Computed values

## clean tungsten (110) surface, reaction HfCp2Me2 → Hf(C5H5)2Me* + Me* (HfCp2Me2 = bis(cyclopentadienyl)dimethylhafnium) at a full inhibitor layer of pyridine (bound by pyridine → C5H4N* + ½ H2; 4.7 per nm²), A = 1.48 nm², P = 10 Pa
transition-state theory on optB88-vdW//r2SCAN+rVV10 results
remark: not checked against measurements; a higher saddle may lie on the way; the reference layer relaxed to a lower form; with estimated vibrations
log₁₀ of the net reaction rate per surface site (s⁻¹) at 150 °C, side reactions ignored: -31.3
log₁₀ of the net reaction rate per surface site (s⁻¹) at 250 °C, side reactions ignored: -26.0
log₁₀ of the net reaction rate per surface site (s⁻¹) at 350 °C, side reactions ignored: -22.5

## amorphous SiN:H containing 20 at.% hydrogen (modeled as Si44N62H26), reaction Si-N + CH3OH → Si-OCH3 + H-N of one molecule with one Si-N bond, one representative bond of length 1.76 Å between the attacked Si (bound to 4 N) and the departing N (bound to 1 H and 2 Si, at 103° and 121° to the bond)
r2SCAN+rVV10 results
remark: the glass is a bond-switching model; other bonds change too
zero-point vibrational energy correction for the pre-reactive complex with respect to the separated molecule and glass: 0.10 eV

## non-crystalline In–Ga–Zn oxide with [In]:[Ga]:[Zn] = 5:1:3, O atom (bonded to 1 In and 3 Zn; to 1 In and 2 Zn without the defect; 3.98 Å from the defect) at interstitial H (charge +1; as a hydroxyl; nearest metals Zn at 2.3 Å, In at 2.6 Å, In at 2.7 Å, In at 2.8 Å and In at 2.9 Å)
r²SCAN results
remark: such values missed their lab check; a learned potential made the glass
¹⁷O QCC (C_Q): -1.28 MHz
η (EFG): 0.88

## an O vacancy holding two H in amorphous Ga-Zn oxide (Ga:Zn = 2:1), mean over sites
DD-PBE0 results
remark: a learned potential made the glass; not checked against measurements
(2+/0) defect level below the bottom of the conduction band: 0.62 eV
CTL (+2/0) depth from the CBM, including any downhill hop at each charge: 0.69 eV

## the gas-phase ligand exchange CuCl + SiH2Cl2 → CuH + SiHCl3
transition-state theory with Eckart tunneling on ωB97M-V//ωB97X-D3(BJ) results
remark: not checked against measurements
log10(k_∞/cm³ molecule⁻¹ s⁻¹) at 100 °C: -18.0
log10(k_∞/cm³ molecule⁻¹ s⁻¹) at 200 °C: -17.0
log10(k_∞/cm³ molecule⁻¹ s⁻¹) at 300 °C: -16.3
log10(k_∞/cm³ molecule⁻¹ s⁻¹) at 400 °C: -15.8

## an extra H atom in amorphous Ti35Si22N43, in one cell, at the most stable site, with nearby atoms Ti 1.84, Ti 1.84, Ti 1.93 Å away
r²SCAN results
remark: a learned potential made the glass
Bader effective charge of H: -0.54 e
approximate V̄_H per atom: 2.9 Å³
change in the cell's magnetic moment on adding H: 0.31 μB
largest shift in a host atom's position (one titanium atom): 0.14 Å

## the gas-phase dissociative ionization e⁻ + Ir(acac)3 → Ir(acac)2⁺ + acac + 2 e⁻, acac: acetylacetonato
r2SCAN-D4//ωB97X-D3(BJ) results
remark: not checked against measurements; an electronic state is unsure
thermodynamic threshold energy at 0 K: 9.92 eV

## Al-substituted anatase TiO2 with 2 Al on the Ti sublattice and 1 vacancy on the O sublattice per 8 f.u., lowest arrangement found, (101) film at -2% biaxial strain, space group P-1, the ideal anatase cell's axes
GGA-PBEsol results
remark: the same calculation in PBEsol on the r2SCAN+rVV10 structure missed its lab check; the anatase cell is partly reconstructed; functionals give different space groups; for one orientation of the dopants
electronic dielectric constant along a: 5.47
bb component of the electronic dielectric tensor: 5.54
optical dielectric constant along the c axis: 5.60